DFT results

* Ba<sub>3</sub>In<sub>2</sub>Bi<sub>4</sub> (C2/m): r2SCAN meta-GGA lattice constant a 18.01 Å, lattice constant b 4.922 Å, lattice constant c 8.403 Å, density 6.955 g/cm³, mean distance to the nearest neighbour 3.206 Å, β of the conventional cell 108.7 °
* Mg<sub>3</sub>CuAl<sub>3</sub>Ge<sub>2</sub> (P-62m): PET-OMat-S (machine-learned potential) volume 18 Å³ per atom
* cubic CsVF<sub>3</sub>, neutral F self-interstitial, supercell size: 30 atoms, reference: pure elements: r2SCAN meta-GGA formation energy -1.2 eV
* Ti<sub>4</sub>CoCu<sub>3</sub> (I4mm), neutral Ti vacancy (site 2 of 3), supercell size: 32 atoms, reference: pure elements: r2SCAN meta-GGA formation energy 2.5 eV
* Ca3Hf2SnN6 (C2/m): DFT (PBEsol) longitudinal speed of sound in a polycrystal 6.691 km/s, transverse speed of sound in a polycrystal 4.018 km/s, elastic Debye temperature 564.8 K
* YWN<sub>3</sub> (C2/m): HSE12s (remark: doubtful) hole mass (harmonic mean over directions) 1.324 m_e
* NaNpCO<sub>5</sub> (Pmn2<sub>1</sub>): r2SCANh (remark: doubtful) calculated widest gap near the Fermi level 3.249 eV
* CdHg<sub>2</sub>S<sub>3</sub> (Cm), neutral Hg-on-Cd antisite, supercell size: 30 atoms, reference: pure elements: BEEF-vdW (remark: doubtful: it includes the strain energy of another functional's geometry) formation energy 1.3 eV